Calculations on YZr2Rh2Pt in I4/mmm with DFT-PBEsol (remark: doubtful: the cell and its end members may not have kept one structure) yield an energy of mixing ΔE_mix (reference states: YZr2Rh3 and YZr2Pt3, both in space group P4/mmm) of -2.267 meV per atom. With DFT-PBEsol, we obtain for YZr2Pt2Rh in I4mm (remark: doubtful: the cell and its end members may not have kept one structure) an energy of mixing ΔE_mix (reference states: YZr2Rh3 and YZr2Pt3, both in space group P4/mmm) of 0.084 meV per atom.